Relaxed structures from a DFT study of Li on Sc's site in ScAl7N8 (Cm)

They can include metastable forms and reference structures, such as a clean host or a free molecule. Learned potentials proposed many of the starting structures, and made any amorphous part.

A periodic cell (Al28LiN32Sc3, charge +1, net moment 3 μB), relaxed in HSE06 with forces of up to 0.23 eV/Å left:
64
Lattice="-5.0116 6.3218 5.4805 5.0116 6.3218 -5.4805 -5.0257 6.3218 -5.484" pbc="T T T"
Al 0.047 11.092 -8.171
N -0.628 9.517 -7.426
Al -2.517 9.506 -7.323
Al -2.449 12.65 -7.303
N -0.528 12.652 -7.275
N -2.883 6.32 -5.481
Al 0.01 6.329 -5.46
N 1.949 6.321 -5.469
Li 4.984 6.328 -5.458
Al -4.982 9.435 -5.455
N -3.024 9.5 -5.468
Sc -0.018 9.488 -5.477
N 2.055 9.465 -5.475
N -2.97 12.648 -5.476
Al -4.944 15.79 -5.513
N -3.019 15.794 -5.476
Al 2.613 7.883 -4.56
N -0.621 7.813 -4.51
N -5.543 7.907 -4.545
Al -2.512 7.93 -4.514
N -5.597 10.953 -4.506
Al -2.48 11.087 -4.527
N -0.584 11.162 -4.456
Al -2.474 14.198 -4.524
N -5.602 14.357 -4.507
N -5.618 17.247 -4.468
Al -4.985 7.892 -2.774
Al 0.036 7.867 -2.752
N -3.076 4.736 -2.712
Al 0.02 4.773 -2.729
N 1.932 4.766 -2.733
N -3.076 7.919 -2.71
N 1.95 7.882 -2.748
Al -4.995 11.026 -2.743
Al 0.068 11.027 -2.718
N -3.085 11.054 -2.717
N -3.088 14.241 -2.716
Al -4.995 14.268 -2.74
N -0.65 12.642 -1.995
N -0.617 6.328 -1.922
Al -7.507 9.464 -1.864
N -5.631 9.459 -1.946
Al -7.463 12.647 -1.88
Al -2.439 3.16 -1.812
N -0.524 3.176 -1.821
Al -2.499 6.335 -1.832
Al -2.448 9.485 -1.82
N -0.52 9.47 -1.83
Al -2.574 12.645 -1.82
N -5.553 12.65 -1.832
N -3.016 6.325 0.03
Sc -0.012 6.32 0.01
Sc -5.043 9.473 -0.009
N -2.969 9.501 0.005
Al -4.971 6.327 0.051
Al -2.451 4.71 0.937
Al -2.465 7.938 0.941
Al -2.512 11.08 0.933
N -5.598 7.808 1.024
Al -7.502 11.034 0.97
N -5.621 11.158 0.974
N -3.06 4.747 2.758
Al -4.953 7.942 2.769
N -3.064 7.904 2.761

A periodic cell (Al28LiN32Sc3, charge +1, net moment 3 μB), relaxed in DD-RSH-CAM with forces of up to 0.19 eV/Å left:
64
Lattice="-5.0116 6.3218 5.4805 5.0116 6.3218 -5.4805 -5.0257 6.3218 -5.484" pbc="T T T"
Al 0.047 11.091 -8.165
N -0.63 9.518 -7.428
Al -2.517 9.506 -7.322
Al -2.447 12.651 -7.303
N -0.527 12.654 -7.277
Al 0.013 6.328 -5.457
N 1.952 6.322 -5.468
N -3.026 9.5 -5.467
Sc -0.017 9.484 -5.478
N 2.055 9.467 -5.476
N -2.966 12.647 -5.476
Al -4.944 15.782 -5.514
N -3.021 15.794 -5.474
Li 4.973 6.345 -5.441
Al -4.989 9.434 -5.447
Al 2.62 7.889 -4.557
N -0.622 7.809 -4.509
N -5.546 7.91 -4.544
Al -2.508 7.937 -4.51
N -5.599 10.957 -4.504
Al -2.477 11.088 -4.528
N -0.583 11.159 -4.459
Al -2.471 14.195 -4.523
N -5.602 14.353 -4.507
N -5.623 17.237 -4.464
Al -4.99 7.897 -2.78
Al 0.035 7.864 -2.753
N -3.078 4.737 -2.714
Al 0.019 4.774 -2.729
N 1.931 4.766 -2.732
N -3.079 7.921 -2.711
N 1.947 7.883 -2.746
Al -4.996 11.024 -2.745
Al 0.067 11.024 -2.725
N -3.086 11.054 -2.717
N -3.09 14.241 -2.716
Al -4.995 14.271 -2.743
N -0.656 12.642 -2.003
N -0.619 6.328 -1.924
Al -7.506 9.465 -1.865
N -5.633 9.462 -1.944
Al -7.455 12.646 -1.89
Al -2.437 3.16 -1.811
N -0.525 3.176 -1.82
Al -2.5 6.337 -1.833
Al -2.447 9.486 -1.82
N -0.52 9.47 -1.831
Al -2.582 12.645 -1.821
N -5.551 12.651 -1.831
N -3.017 6.326 0.029
Sc -0.01 6.318 0.009
Sc -5.04 9.471 -0.01
N -2.967 9.5 0.005
N -7.878 12.639 -0.003
Al -4.973 6.326 0.054
Al -2.45 4.71 0.935
Al -2.462 7.938 0.939
Al -2.52 11.079 0.934
N -5.598 7.807 1.025
Al -7.492 11.027 0.975
N -5.617 11.157 0.974
N -3.063 4.747 2.758
Al -4.954 7.946 2.766
N -3.065 7.903 2.761

A periodic cell (Al28LiN32Sc3, charge +4), relaxed in HSE06 with forces of up to 0.56 eV/Å left:
64
Lattice="-5.0116 6.3218 5.4805 5.0116 6.3218 -5.4805 -5.0257 6.3218 -5.484" pbc="T T T"
Al 0.006 11.071 -8.291
N -0.633 9.514 -7.49
Al -2.467 9.515 -7.374
Al -2.454 12.63 -7.287
Al -2.51 15.74 -7.306
N -0.525 12.605 -7.246
Al -4.802 9.678 -5.655
Sc -0.106 9.623 -5.571
N -2.562 6.332 -5.485
N 1.979 9.44 -5.48
N -2.939 9.499 -5.474
N -2.966 12.641 -5.463
Sc -5.039 12.664 -5.451
N -3.021 15.792 -5.468
Al -4.984 15.894 -5.434
Li -4.369 6.074 -5.05
N -5.604 10.871 -4.567
N -5.605 17.423 -4.572
Al -2.357 7.921 -4.536
N -0.398 7.91 -4.463
Al 1.726 7.85 -4.536
Al -2.464 11.137 -4.478
Al -2.485 14.201 -4.521
N -5.608 14.363 -4.544
N -0.587 11.223 -4.373
Al 0.068 4.837 -2.754
N -3.053 7.889 -2.764
Al 0.188 10.784 -2.822
Al -5.023 10.921 -2.829
Al -5.011 14.322 -2.82
N -3.102 4.714 -2.736
N 1.954 4.764 -2.727
N 1.893 7.863 -2.687
N -3.123 11.019 -2.717
N -3.091 14.231 -2.713
Al -0.017 7.875 -2.603
Al -4.853 7.834 -2.424
N -5.653 9.386 -2.019
N -0.524 3.234 -1.859
N -0.64 6.316 -1.899
Al -7.396 12.639 -1.86
N -5.415 12.613 -1.931
Al -2.479 3.154 -1.825
Al -2.5 6.259 -1.836
Al -2.445 9.509 -1.8
N -0.545 9.492 -1.784
Al -3.28 12.624 -1.793
N -0.915 13.15 -0.536
N -0.511 1.399 0.026
N -3.015 6.296 0.023
Sc -5.037 9.508 -0.042
N -2.983 9.475 -0.005
Al -5.341 12.593 0.04
N -3.281 12.577 0.038
Al -4.943 6.332 0.103
Al -2.455 4.672 0.905
Al -2.442 7.92 0.895
Al -2.46 11.087 0.911
N -5.593 7.824 1.02
Al -7.437 11.005 0.973
N -5.594 11.07 1.032
Al -4.826 8.238 2.578
N -3.019 4.735 2.769
N -3.049 7.879 2.759

A periodic cell (Al28LiN32Sc3, charge +3, atomic moments summing to 0.6 μB), relaxed in HSE06:
64
Lattice="-5.0116 6.3218 5.4805 5.0116 6.3218 -5.4805 -5.0257 6.3218 -5.484" pbc="T T T"
Al 0.005 11.065 -8.277
N -0.644 9.504 -7.455
Al -2.492 9.516 -7.365
Al -2.454 12.628 -7.277
Al -2.508 15.748 -7.285
N -0.53 12.605 -7.224
Al -4.866 9.628 -5.65
N -2.665 6.327 -5.481
N 2 9.444 -5.472
N -2.977 9.496 -5.466
Sc -0.094 9.602 -5.546
Sc -5.046 12.643 -5.451
N -2.973 12.639 -5.452
N -3.025 15.787 -5.451
Al -0.253 6.278 -5.431
Al -4.994 15.861 -5.406
Al 1.853 7.845 -4.542
Al -2.403 7.899 -4.542
N -0.431 7.899 -4.467
N -5.61 10.862 -4.538
Al -2.479 11.117 -4.482
Al -2.483 14.198 -4.505
N -5.618 14.328 -4.522
N -5.603 17.357 -4.525
N -0.595 11.211 -4.362
Al 0.063 4.852 -2.766
Al 0.17 10.807 -2.792
Al -5.021 10.922 -2.8
Al -5.02 14.317 -2.795
N -3.107 4.726 -2.714
N 1.954 4.779 -2.727
N -3.06 7.898 -2.746
N 1.909 7.871 -2.686
N -3.117 11.021 -2.708
N -3.095 14.243 -2.7
Al -0.009 7.885 -2.628
Al -4.866 7.827 -2.44
N -5.647 9.384 -1.98
N -0.532 3.317 -1.887
N -0.638 6.341 -1.899
N -5.419 12.614 -1.905
Al -2.461 3.181 -1.825
Al -2.502 6.274 -1.826
Al -2.449 9.5 -1.787
N -0.542 9.488 -1.772
Al -3.231 12.63 -1.787
Al -7.406 12.653 -1.833
N -0.465 1.36 -0.08
N -3.02 6.296 0.039
Sc -5.041 9.489 0.018
N -2.984 9.476 0.006
N -3.254 12.58 0.04
Al -4.954 6.332 0.122
Li -9.544 12.293 0.193
Al -2.457 4.679 0.926
Al -2.462 7.923 0.929
Al -2.429 11.09 0.917
Al -7.472 11.042 0.977
N -5.618 11.098 1.018
N -5.598 7.807 1.07
Al -4.906 8.136 2.715
N -3.028 4.739 2.786
N -3.063 7.886 2.77
N -5.526 7.091 4.383

A periodic cell (Al28LiN32Sc3, charge +2), relaxed in HSE06 with forces of up to 0.40 eV/Å left:
64
Lattice="-5.0116 6.3218 5.4805 5.0116 6.3218 -5.4805 -5.0257 6.3218 -5.484" pbc="T T T"
N -0.907 12.004 -9.611
N -0.905 13.28 -9.612
Al 0.073 11.164 -8.061
N -0.604 9.547 -7.489
Al -2.477 9.489 -7.395
Al -2.456 12.645 -7.236
N -0.518 12.645 -7.083
Al -4.816 9.73 -5.688
Al -4.816 15.566 -5.686
N 2.097 9.422 -5.481
N -2.997 9.484 -5.503
Sc -0.011 9.5 -5.504
N -2.996 15.807 -5.503
N -3.026 12.646 -5.445
Al 2.336 7.795 -4.597
Al -2.472 7.855 -4.568
N -0.585 7.829 -4.528
N -5.586 10.868 -4.524
Al -2.438 11.099 -4.515
N -0.562 11.136 -4.461
Al -2.438 14.192 -4.515
N -5.586 14.426 -4.523
Al 0.025 4.789 -2.782
Al 0.026 7.859 -2.782
Al -4.958 11.021 -2.757
Al -4.959 14.27 -2.757
N -3.077 4.743 -2.739
N 1.947 4.783 -2.733
N -3.076 7.903 -2.739
N 1.947 7.863 -2.732
N -3.066 11.043 -2.737
Al 0.036 11.121 -2.691
N -3.067 14.248 -2.737
Al -4.938 7.803 -2.582
N -5.616 9.421 -2.011
N -0.516 3.181 -1.865
N -0.595 6.324 -1.918
Al -7.489 9.48 -1.915
N -0.517 9.466 -1.864
Al -7.484 12.645 -1.854
N -5.574 12.645 -1.94
N -0.622 12.646 -1.88
Al -2.435 3.148 -1.843
Al -2.476 6.323 -1.838
Al -2.436 9.499 -1.843
Al -2.478 12.646 -1.842
Li -9.762 12.666 -0.288
Al -5.125 12.646 -0.073
N -3.232 12.646 -0.088
N -2.95 6.324 0.039
Sc -5.025 9.47 -0.025
N -2.917 9.546 -0.001
N -7.916 12.646 -0.029
Sc -0.077 6.325 0.053
Al -4.92 6.324 0.155
Al -2.456 4.679 0.948
Al -2.456 7.969 0.948
Al -7.484 11.116 0.912
Al -2.677 11.172 0.882
N -5.574 7.833 1.018
N -5.597 11.141 0.952
N -3.063 4.737 2.736
N -3.063 7.91 2.736
Al -4.976 7.849 2.787

A periodic cell (Al28LiN32Sc3, charge +1, atomic moments summing to 0.6 μB), relaxed in HSE06 with forces of up to 0.37 eV/Å left:
64
Lattice="-5.0116 6.3218 5.4805 5.0116 6.3218 -5.4805 -5.0257 6.3218 -5.484" pbc="T T T"
N -0.824 11.943 -9.682
N -0.825 13.348 -9.681
Al 0.04 11.18 -8.121
N -0.613 9.547 -7.491
Al -2.491 9.497 -7.384
Al -2.448 12.646 -7.255
N -0.521 12.646 -7.094
Al -4.856 9.67 -5.659
Al -4.855 15.621 -5.658
N 2.118 9.411 -5.471
N -3.022 9.476 -5.496
Sc 0.011 9.489 -5.509
N -3.021 15.817 -5.496
N -3.009 12.646 -5.443
Al 2.433 7.775 -4.566
Al -2.488 7.852 -4.563
N -0.601 7.836 -4.525
N -5.585 10.877 -4.525
Al -2.442 11.086 -4.521
N -0.562 11.129 -4.471
Al -2.443 14.205 -4.522
N -5.586 14.415 -4.525
Al 0.02 4.782 -2.779
Al 0.02 7.867 -2.779
Al -4.961 11.023 -2.757
Al -4.961 14.269 -2.757
N -3.087 4.746 -2.728
N 1.921 4.78 -2.718
N -3.087 7.903 -2.729
N 1.921 7.868 -2.719
N -3.067 11.045 -2.735
Al 0.034 11.121 -2.696
N -3.068 14.247 -2.736
Al -4.972 7.79 -2.64
N -5.624 9.423 -2.011
N -0.525 3.173 -1.86
N -0.608 6.324 -1.921
Al -7.502 9.472 -1.903
N -0.524 9.476 -1.859
N -5.575 12.646 -1.933
N -0.623 12.646 -1.902
Al -2.44 3.152 -1.842
Al -2.488 6.324 -1.833
Al -2.439 9.496 -1.843
Al -7.488 12.646 -1.844
Al -2.479 12.646 -1.826
Li -9.797 12.643 -0.252
Al -5.117 12.646 -0.053
N -3.223 12.646 -0.064
N -2.959 6.324 0.047
Sc -0.055 6.325 0.036
Sc -5 9.48 -0.028
N -2.893 9.559 0.009
N -7.908 12.646 -0.032
Al -4.934 6.325 0.14
Al -2.455 7.971 0.95
Al -7.499 11.119 0.918
Al -2.578 11.195 0.915
Al -2.454 4.677 0.95
N -5.574 7.841 1.011
N -5.612 11.134 0.955
N -3.062 4.737 2.739
N -3.063 7.91 2.739
Al -4.978 7.849 2.785

A periodic cell (Al28LiN32Sc3, atomic moments summing to 1.4 μB), relaxed in HSE06 with forces of up to 0.15 eV/Å left:
64
Lattice="-5.0116 6.3218 5.4805 5.0116 6.3218 -5.4805 -5.0257 6.3218 -5.484" pbc="T T T"
Al 0.046 11.093 -8.172
N -0.633 9.512 -7.44
Al -2.528 9.496 -7.333
Al -2.451 12.651 -7.31
N -0.531 12.654 -7.283
Al 0.012 6.328 -5.469
N 1.937 6.326 -5.471
Li 4.937 6.38 -5.515
Al -4.996 9.429 -5.454
N -3.035 9.497 -5.474
Sc -0.012 9.478 -5.483
N 2.064 9.464 -5.479
N -2.967 12.647 -5.485
Al -4.959 15.797 -5.521
N -3.032 15.796 -5.478
Al 2.62 7.881 -4.558
N -0.635 7.804 -4.513
N -5.551 7.929 -4.514
Al -2.525 7.929 -4.516
N -5.599 10.958 -4.503
Al -2.467 11.087 -4.535
N -0.578 11.146 -4.489
Al -2.462 14.196 -4.528
N -5.599 14.352 -4.508
N -5.62 17.246 -4.465
Al -4.994 7.906 -2.767
Al 0.026 7.875 -2.758
N -3.077 4.73 -2.714
Al 0.015 4.76 -2.735
N 1.929 4.765 -2.738
N -3.081 7.925 -2.707
N 1.94 7.884 -2.746
Al -4.988 11.04 -2.738
N -3.075 11.06 -2.721
Al 0.027 11.107 -2.701
N -3.074 14.23 -2.718
Al -4.983 14.254 -2.741
N -0.62 6.324 -1.932
Al -7.516 9.475 -1.869
N -5.636 9.475 -1.939
Al -7.493 12.643 -1.881
N -0.583 12.626 -1.873
Al -2.429 3.149 -1.815
N -0.52 3.165 -1.827
Al -2.502 6.334 -1.839
Al -2.439 9.495 -1.824
N -0.519 9.471 -1.843
Al -2.444 12.639 -1.811
N -5.57 12.653 -1.834
Al -4.98 6.324 0.048
N -3.017 6.326 0.02
Sc -0.011 6.318 0.006
Sc -5.031 9.472 -0.002
N -2.954 9.502 0.002
N -7.889 12.639 -0.001
Al -2.457 4.71 0.939
Al -2.465 7.935 0.942
Al -2.51 11.091 0.922
N -5.593 7.81 1.009
Al -7.504 11.034 0.965
N -5.626 11.16 0.973
N -3.07 4.743 2.745
N -3.07 7.902 2.749
Al -4.988 7.849 2.8

A periodic cell (Al28LiN32Sc3, charge -2), relaxed in HSE06 with forces of up to 0.12 eV/Å left:
64
Lattice="-5.0116 6.3218 5.4805 5.0116 6.3218 -5.4805 -5.0257 6.3218 -5.484" pbc="T T T"
Al 0.014 11.069 -8.271
N -0.63 9.492 -7.419
Al -2.518 9.488 -7.329
Al -2.44 12.643 -7.312
N -0.53 12.643 -7.288
Al -2.518 15.799 -7.33
Li -4.978 6.322 -5.48
Al -0.026 6.321 -5.461
N 1.911 6.321 -5.468
Al -5 9.418 -5.45
N -3.037 9.494 -5.471
Sc -0.009 9.483 -5.477
N 2.065 9.474 -5.484
N -2.952 12.644 -5.478
N -3.034 15.792 -5.472
Al -4.998 15.869 -5.45
Al -2.522 7.855 -4.566
Al 2.613 7.872 -4.567
N -0.608 7.82 -4.491
N -5.586 7.957 -4.515
N -5.599 10.964 -4.506
Al -2.465 11.072 -4.53
N -0.58 11.155 -4.477
Al -2.464 14.214 -4.528
N -5.598 14.322 -4.506
N -5.586 17.329 -4.515
Al -4.998 7.896 -2.791
N -3.079 4.728 -2.722
Al 0.03 4.753 -2.744
N 1.943 4.762 -2.732
N -3.079 7.915 -2.722
Al 0.029 7.889 -2.744
N 1.942 7.881 -2.733
Al -4.993 11.044 -2.736
N -3.081 11.051 -2.721
Al 0.02 11.121 -2.675
Al -4.993 14.243 -2.736
N -3.081 14.235 -2.721
Al -2.516 6.322 -1.852
N -0.625 6.321 -1.94
N -5.64 9.473 -1.939
N -0.617 12.644 -1.893
Al -2.439 3.163 -1.83
N -0.526 3.168 -1.827
Al -2.438 9.48 -1.831
N -0.524 9.474 -1.827
Al -7.507 12.643 -1.791
N -5.562 12.644 -1.848
Al -2.455 12.642 -1.797
Al -4.983 6.321 0.037
N -3.022 6.322 0.017
Sc 0 6.321 -0.002
Sc -5.018 9.483 0.003
N -2.945 9.49 -0.005
N -7.938 12.644 -0.008
Al -2.459 4.714 0.947
Al -2.458 7.929 0.947
Al -7.534 11.11 0.915
Al -2.398 11.092 0.914
N -5.59 7.811 1.003
N -5.62 11.143 0.99
N -3.071 4.746 2.749
N -3.07 7.897 2.749
Al -4.99 7.844 2.805

A periodic cell (Al28LiN32Sc3, charge -1, atomic moments summing to 0.7 μB), relaxed in HSE06:
64
Lattice="-5.0116 6.3218 5.4805 5.0116 6.3218 -5.4805 -5.0257 6.3218 -5.484" pbc="T T T"
Al 0.009 11.068 -8.257
N -0.631 9.493 -7.414
Al -2.518 9.494 -7.333
Al -2.444 12.644 -7.316
N -0.532 12.644 -7.291
Al -2.518 15.793 -7.333
N -2.865 6.322 -5.483
Al 0.018 6.322 -5.458
N 1.938 6.322 -5.468
Li 4.858 6.322 -5.48
Al -5.004 9.434 -5.455
N -3.041 9.503 -5.473
Sc -0.009 9.478 -5.478
N 2.065 9.466 -5.479
N -2.959 12.644 -5.486
N -3.041 15.785 -5.473
Al -5.004 15.854 -5.455
Al 2.623 7.88 -4.561
N -0.637 7.804 -4.505
Al -2.531 7.931 -4.518
N -5.557 7.954 -4.519
N -5.602 10.968 -4.502
Al -2.466 11.086 -4.531
N -0.581 11.148 -4.483
Al -2.466 14.202 -4.531
N -5.602 14.32 -4.502
N -5.557 17.334 -4.519
Al -5.003 7.898 -2.776
N -3.086 4.724 -2.708
Al 0.021 4.761 -2.746
N 1.938 4.761 -2.743
N -3.086 7.92 -2.708
Al 0.021 7.882 -2.746
N 1.938 7.883 -2.743
Al -4.994 11.038 -2.736
N -3.08 11.057 -2.718
Al 0.017 11.112 -2.687
Al -4.994 14.25 -2.736
N -3.08 14.231 -2.718
N -0.627 6.322 -1.938
N -5.642 9.473 -1.933
Al -7.497 12.644 -1.877
N -0.593 12.644 -1.889
Al -2.438 3.155 -1.82
N -0.524 3.172 -1.832
Al -2.515 6.322 -1.84
Al -2.437 9.489 -1.82
N -0.524 9.472 -1.832
N -5.573 12.644 -1.826
Al -2.447 12.644 -1.808
Al -4.99 6.322 0.037
N -3.027 6.322 0.021
Sc -0.005 6.322 0
Sc -5.021 9.488 0.003
N -2.947 9.499 0.002
Al -2.46 4.712 0.94
Al -2.46 7.932 0.941
Al -2.388 11.086 0.92
N -5.592 7.818 0.997
Al -7.542 11.035 0.963
N -5.648 11.162 0.976
N -3.075 4.743 2.748
N -3.074 7.901 2.748
Al -4.994 7.854 2.794

A periodic cell (Al28LiN32Sc3, charge +2, atomic moments summing to 1.3 μB), relaxed in HSE06 with forces of up to 0.30 eV/Å left:
64
Lattice="-5.0116 6.3218 5.4805 5.0116 6.3218 -5.4805 -5.0257 6.3218 -5.484" pbc="T T T"
N -0.782 12.002 -9.728
N -0.781 13.282 -9.728
Al 0.062 11.155 -8.06
N -0.616 9.547 -7.494
Al -2.492 9.486 -7.383
Al -2.466 12.646 -7.243
N -0.533 12.646 -7.114
Al -4.834 9.693 -5.67
Al -4.835 15.6 -5.669
N 2.102 9.415 -5.468
N -3.006 9.479 -5.495
Sc -0.011 9.496 -5.506
N -3.006 15.813 -5.495
N -3.021 12.646 -5.444
Al 2.319 7.805 -4.552
Al -2.473 7.855 -4.567
N -0.579 7.834 -4.519
N -5.588 10.871 -4.526
Al -2.444 11.096 -4.515
N -0.566 11.133 -4.474
Al -2.444 14.196 -4.515
N -5.589 14.422 -4.525
Al 0.013 4.782 -2.765
Al 0.013 7.866 -2.765
Al -4.96 11.024 -2.76
Al -4.96 14.268 -2.76
N -3.089 4.741 -2.735
N 1.926 4.779 -2.713
N -3.089 7.907 -2.735
N 1.926 7.868 -2.713
N -3.069 11.046 -2.731
Al 0.032 11.123 -2.7
N -3.07 14.246 -2.731
Al -4.949 7.815 -2.579
N -5.628 9.423 -2.014
N -0.525 3.174 -1.859
N -0.612 6.324 -1.915
Al -7.504 9.484 -1.903
N -0.525 9.474 -1.858
Al -7.474 12.646 -1.857
N -5.562 12.646 -1.935
N -0.621 12.646 -1.902
Al -2.437 3.141 -1.837
Al -2.487 6.324 -1.835
Al -2.438 9.507 -1.837
Al -2.471 12.646 -1.832
Li -9.728 12.648 -0.313
Al -5.128 12.646 -0.061
N -3.208 12.646 -0.056
N -2.966 6.324 0.037
Sc -0.069 6.325 0.047
Sc -5.023 9.475 -0.026
N -2.91 9.555 0.013
N -7.874 12.646 -0.036
Al -4.935 6.324 0.141
Al -7.485 11.116 0.913
Al -2.691 11.164 0.929
Al -2.458 4.683 0.951
N -5.578 7.837 1.006
Al -2.458 7.965 0.951
N -5.591 11.136 0.961
N -3.065 4.739 2.737
N -3.065 7.909 2.737
Al -4.979 7.847 2.78

A periodic cell (Al28LiN32Sc3, charge +4), relaxed in DD-RSH-CAM with forces of up to 0.52 eV/Å left:
64
Lattice="-5.0116 6.3218 5.4805 5.0116 6.3218 -5.4805 -5.0257 6.3218 -5.484" pbc="T T T"
Al 0.009 11.068 -8.29
N -0.632 9.514 -7.484
Al -2.46 9.518 -7.379
Al -2.453 12.629 -7.284
Al -2.511 15.735 -7.307
N -0.528 12.604 -7.241
Al -4.779 9.706 -5.663
Sc -0.113 9.618 -5.565
N -2.576 6.331 -5.488
N 1.973 9.438 -5.475
N -2.93 9.502 -5.473
N -2.963 12.643 -5.457
N -3.018 15.796 -5.464
Al -0.317 6.271 -5.431
Sc -5.036 12.672 -5.449
Al -4.988 15.89 -5.426
Li -4.378 6.009 -5.122
N -5.602 10.873 -4.57
N -5.603 17.408 -4.559
Al 1.727 7.847 -4.533
Al -2.364 7.913 -4.533
N -0.405 7.907 -4.46
Al -2.455 11.146 -4.469
Al -2.479 14.204 -4.515
N -5.612 14.362 -4.539
N -0.584 11.228 -4.367
Al 0.065 4.844 -2.755
N -3.052 7.89 -2.76
Al 0.194 10.784 -2.821
Al -5.024 10.911 -2.835
Al -5.01 14.332 -2.82
N -3.1 4.716 -2.73
N 1.949 4.764 -2.722
N 1.887 7.861 -2.683
N -3.129 11.015 -2.719
N -3.095 14.232 -2.711
Al -0.02 7.875 -2.605
Al -4.85 7.83 -2.425
N -5.656 9.38 -2.02
N -0.52 3.239 -1.855
N -0.642 6.318 -1.894
Al -7.389 12.638 -1.86
N -5.412 12.612 -1.928
Al -2.483 3.154 -1.819
Al -2.5 6.261 -1.831
Al -2.444 9.512 -1.797
N -0.545 9.494 -1.782
Al -3.306 12.62 -1.794
N -0.918 13.174 -0.584
N -0.528 1.396 -0.008
N -3.014 6.298 0.029
Sc -5.034 9.514 -0.042
N -2.983 9.476 -0.004
N -3.291 12.572 0.043
Al -4.941 6.335 0.11
Al -2.453 4.667 0.902
Al -2.44 7.923 0.896
Al -2.451 11.085 0.916
N -5.589 7.832 1.021
Al -7.435 11.008 0.981
N -5.6 11.074 1.036
Al -4.819 8.245 2.577
N -3.013 4.732 2.768
N -3.044 7.883 2.76

A periodic cell (Al28LiN32Sc3, charge +3, atomic moments summing to 0.7 μB), relaxed in DD-RSH-CAM with forces of up to 0.38 eV/Å left:
64
Lattice="-5.0116 6.3218 5.4805 5.0116 6.3218 -5.4805 -5.0257 6.3218 -5.484" pbc="T T T"
Al 0.007 11.064 -8.277
N -0.645 9.506 -7.46
Al -2.487 9.52 -7.368
Al -2.451 12.627 -7.276
Al -2.505 15.745 -7.284
N -0.528 12.608 -7.22
Al -4.862 9.633 -5.658
Sc -0.101 9.597 -5.55
N -2.671 6.326 -5.481
N 1.993 9.442 -5.471
N -2.977 9.501 -5.468
N -2.97 12.639 -5.45
Al -0.256 6.279 -5.428
Sc -5.045 12.645 -5.45
N -3.024 15.785 -5.449
Al -4.995 15.861 -5.405
Al 1.856 7.843 -4.543
Al -2.411 7.896 -4.544
N -0.439 7.897 -4.467
N -5.607 10.861 -4.541
Al -2.476 11.12 -4.479
Al -2.48 14.196 -4.501
N -5.618 14.329 -4.522
N -5.603 17.353 -4.522
N -0.594 11.204 -4.361
Al 0.06 4.856 -2.768
Al 0.179 10.79 -2.802
Al -5.023 10.918 -2.802
Al -5.024 14.319 -2.798
N -3.106 4.725 -2.714
N 1.951 4.781 -2.728
N -3.06 7.897 -2.743
N 1.905 7.87 -2.687
N -3.122 11.022 -2.708
N -3.103 14.243 -2.7
Al -0.013 7.879 -2.631
Al -4.858 7.828 -2.421
N -5.645 9.383 -1.974
N -0.531 3.321 -1.89
N -0.639 6.34 -1.899
N -5.426 12.612 -1.904
Al -2.462 3.178 -1.824
Al -2.499 6.271 -1.826
Al -2.446 9.502 -1.787
N -0.541 9.485 -1.775
Al -3.241 12.631 -1.788
Al -7.412 12.653 -1.83
N -0.454 1.365 -0.084
N -3.021 6.295 0.04
Sc -5.041 9.495 0.022
N -2.982 9.477 0.004
N -3.26 12.581 0.038
Al -4.955 6.329 0.132
Li -9.547 12.289 0.197
Al -2.453 4.674 0.923
Al -2.458 7.925 0.926
Al -2.427 11.092 0.916
Al -7.472 11.044 0.976
N -5.622 11.104 1.021
N -5.595 7.809 1.075
Al -4.899 8.145 2.715
N -3.026 4.733 2.782
N -3.06 7.892 2.767
N -5.515 7.098 4.38

A periodic cell (Al28LiN32Sc3, charge +2), relaxed in DD-RSH-CAM with forces of up to 0.39 eV/Å left:
64
Lattice="-5.0116 6.3218 5.4805 5.0116 6.3218 -5.4805 -5.0257 6.3218 -5.484" pbc="T T T"
N -0.912 12.009 -9.597
N -0.91 13.274 -9.599
Al 0.076 11.167 -8.051
N -0.603 9.549 -7.488
Al -2.475 9.492 -7.399
Al -2.456 12.645 -7.238
N -0.517 12.645 -7.078
Al -4.808 9.743 -5.697
Al -4.808 15.552 -5.695
N 2.094 9.42 -5.479
N -2.996 9.487 -5.506
Sc -0.013 9.498 -5.504
N -2.996 15.805 -5.506
N -3.024 12.646 -5.446
Al 2.332 7.793 -4.592
Al -2.473 7.851 -4.57
N -0.588 7.826 -4.53
N -5.584 10.871 -4.527
Al -2.434 11.103 -4.514
N -0.562 11.136 -4.458
Al -2.434 14.19 -4.513
N -5.583 14.422 -4.527
Al 0.021 4.791 -2.786
Al 0.022 7.858 -2.785
Al -4.957 11.017 -2.76
Al -4.957 14.273 -2.76
N -3.079 4.744 -2.738
N 1.939 4.784 -2.732
N -3.078 7.903 -2.738
N 1.94 7.863 -2.732
N -3.067 11.044 -2.737
Al 0.038 11.122 -2.692
N -3.067 14.248 -2.737
Al -4.935 7.8 -2.572
N -5.615 9.419 -2.01
N -0.517 3.183 -1.864
N -0.598 6.325 -1.921
Al -7.487 9.477 -1.919
N -0.518 9.465 -1.863
Al -7.479 12.646 -1.854
N -5.571 12.645 -1.939
N -0.623 12.647 -1.886
Al -2.433 3.146 -1.842
Al -2.474 6.324 -1.839
Al -2.434 9.501 -1.842
Al -2.477 12.646 -1.841
Li -9.763 12.66 -0.297
Al -5.121 12.646 -0.071
N -3.23 12.645 -0.083
N -2.952 6.324 0.038
Sc -5.026 9.472 -0.024
N -2.92 9.548 0.001
N -7.919 12.647 -0.032
Sc -0.076 6.324 0.051
Al -4.926 6.324 0.16
Al -2.452 4.677 0.948
Al -2.452 7.971 0.948
Al -7.486 11.12 0.91
Al -2.682 11.174 0.887
N -5.574 7.833 1.021
N -5.601 11.144 0.95
N -3.06 4.736 2.735
N -3.061 7.912 2.735
Al -4.974 7.849 2.786
